{"formula": "ClCsO2Rb", "sg": "Cm", "xc": "PBEsol", "calculated VBM–CBM gap [eV]": 0.00}
{"formula": "Ag2Al9Cu2Ni2", "sg": "P3m1", "case": "Fe on the Cu site (Fe_Cu) (site 2 of 2), 1 out of 6", "xc": "r²SCAN", "length of lattice vector a [angstrom]": 4.159, "lattice constant c [angstrom]": 15.15, "average distance from the dopant site to its 11 nearest neighbors [angstrom]": 2.550, "relative change in mean atomic volume [%]": -0.370}
{"formula": "Ag2MgSSe3Si", "sg": "Cm", "case": "Cl on the Se site (Cl_Se) (site 1 of 2), 1 out of 12", "xc": "TASK", "total spin moment per cell [Bohr magnetons]": 0.992, "highest spin moment of any atom [Bohr magnetons]": 0.312}
{"formula": "Co7Fe3Pd2", "sg": "Pmmm", "case": "neutral Pd antisite on the Fe site (Pd_Fe) (next to 8 Co and 4 Fe), pure-element reservoirs, 36-atom supercell", "xc": "MACE-MPA-0 (machine-learned potential)", "formation energy [eV]": 0.09}
{"formula": "Fe2SnU2", "sg": "P4/mbm", "case": "(100) surface, thickness t = 7.2 Å", "xc": "PBEsol", "average nearest-neighbor distance ⟨d_NN⟩ [angstrom]": 2.439, "distance between the top and bottom atomic planes of the slab [angstrom]": 5.911, "closest atom–atom distance [angstrom]": 2.264}
{"formula": "Ag2Se3Sn", "sg": "Fdd2", "xc": "MS-PBEl", "remark": "doubtful: it includes the strain energy of another functional's geometry", "E_form [eV/atom]": -0.18}
{"formula": "Bi2S3Sb2Te3", "sg": "Pm", "xc": "TASK", "calculated minimum direct band gap [eV]": 1.064}
{"formula": "Hg3S2Se", "sg": "Cm", "xc": "r²SCAN", "length of lattice vector a [angstrom]": 7.361, "b [angstrom]": 12.76, "lattice constant c [angstrom]": 6.946}
{"formula": "CaInMg", "sg": "P31m", "case": "neutral Mg monovacancy (V_Mg), 27 atoms/cell", "xc": "BLYP", "density of states N(E) averaged over approximately E_F ± 0.4 eV [states/eV per atom]": 0.668}
{"formula": "BaLi2MnO8V2", "sg": "P-3", "xc": "PBEsol", "highest spin moment of any atom [Bohr magnetons]": 4.053}
{"formula": "AgAuZr6", "sg": "I4/mmm", "case": "neutral Au monovacancy (V_Au), 32 atoms/cell", "xc": "PBEsol", "density of states N(E) averaged over approximately E_F ± 0.4 eV [states/eV per atom]": 0.871}
{"formula": "OZr2", "sg": "P-31m", "case": "neutral O monovacancy (V_O) (site 2 of 2), 27 atoms/cell", "xc": "r2SCAN+SOC", "remark": "doubtful: the average over energy may be far from the value at the Fermi level itself, and can even change the other way", "density of states N(E) averaged over approximately E_F ± 0.4 eV [states/eV per atom]": 0.469}